formula & space group & case & theory & remark & result \\
\hline
goethite (HFeO₂) & No. 62 & (010) in-plane biaxial strain of +3% & PBE & - & longest distance from H to its first shell of neighbours 0.985 Å; strain normal to the (010) plane -1.321 % \\
monoclinic sodium hydroxide & No. 11 & (001) in-plane biaxial strain of +2% & PBEsol & - & longest distance from H to its first shell of neighbours 0.978 Å; strain normal to the (001) plane -1.080 % \\
ScAlTe₂H₂ & No. 25 & at a pressure of 4 GPa & PBEsol & - & longest distance from H to its first shell of neighbours 1.896 Å; change in volume -6.156 % \\
ScCrH₂ & No. 47 & +2% strain applied along the [001] axis & PBEsol & - & longest distance from H to its first shell of neighbours 1.987 Å; mean transverse strain -0.645 % \\
InCuH2O2 & C2 & at 4 GPa & PBEsol & - & longest distance from H to its first shell of neighbours 0.989 Å; change in volume -8.695 % \\
HFeS₂ & No. 63 & at a pressure of 6 GPa & PBEsol & doubtful & longest distance from H to its first shell of neighbours 1.597 Å; change in volume -4.697 % \\
Cs₂LiGaH₄F₂ & No. 12 & +2% strain applied along the [001] axis & PBEsol & - & longest distance from H to its first shell of neighbours 1.725 Å; mean transverse strain -0.150 % \\
Li2ZnTiH8 & P-1 & -3% uniaxial strain along [001] & PBEsol & - & longest distance from H to its first shell of neighbours 2.362 Å; mean transverse strain 0.462 % \\